LAK on r²SCAN geometries run on amorphous In-Ga-O with In:Ga = 1:5, H atom (of a hydroxyl; nearest O at 0.978 and 1.73 Å; its O has Ga at 1.94 Å (which has 5 O), Ga at 2.16 Å (5 O)) at interstitial H (charge -1; as a hydroxyl; nearest metals Ga at 2.6 Å, Ga at 2.6 Å, Ga at 2.7 Å, Ga at 2.8 Å and Ga at 2.8 Å) (remark: such values missed their lab check, which had only other elements; a learned potential made the glass; metals trap two of the electrons, and in HSE06 such forms are almost never as stable as charge +1; includes a lasting rearrangement of the glass) finished: quadrupole coupling C_Q of ²H = 0.244 MHz, field-gradient asymmetry η = 0.02